DFT results

Ag<sub>4</sub>Zn [C2/m, No. 12], (110)-oriented surface, t<sub>film</sub> = 10.2 Å by HSEsol -> near-Fermi-level density of states (DOS, window half-width ≈ 0.2 eV) 0.271 states/eV per atom
ordered SnS<sub>0.2</sub>Se<sub>0.8</sub> [I4/mmm, No. 139], (100)-oriented surface, t<sub>film</sub> = 8.4 Å by DFT-HSE06 -> conduction band minimum below the vacuum level 3.70 eV
ScTa<sub>5</sub>Nb<sub>10</sub>C<sub>8</sub> [Cm, No. 8], far configuration by DFT-HSE06 -> near-Fermi-level density of states (DOS, window half-width ≈ 0.4 eV) 0.301 states/eV per atom
Co<sub>2</sub>PtNi<sub>2</sub>Al<sub>5</sub> [P4mm, No. 99] by rev-vdW-DF2 -> near-Fermi-level density of states (DOS, window half-width ≈ 0.4 eV) 0.471 states/eV per atom
Sc<sub>5</sub>Co<sub>2</sub>Ag [Fmmm, No. 69], point defect Cd<sub>Ag</sub>, 1/4 substitution by vdW-DF3-opt1 -> ΔE<sub>sub</sub> 0.15 eV
ordered Sn<sub>0.4375</sub>Si<sub>0.5625</sub> [Cm, No. 8], neutral point defect Sn<sub>Si</sub> (site 2 of 9), supercell of 48 atoms, under silicon-rich conditions by DFT-PBEsol -> formation enthalpy -0.30 eV
MnRhCoGe [F-43m, No. 216], point defect Pt<sub>Rh</sub>, 1/8 substitution by DFT-PBEsol -> lattice parameter a 5.862 Å, mean distance between the dopant and its 8 nearest neighbours 2.572 Å, ΔV<sub>atom</sub>/V<sub>atom</sub> 0.781 %
NaSrLaBr<sub>6</sub> [P3, No. 143], neutral point defect H<sub>i</sub>, simulation box of 27 atoms by DFT-PBEsol (remark: doubtful: two programs disagree under PBEsol) -> largest local spin magnetic moment μ<sub>spin</sub> 0.525 Bohr magnetons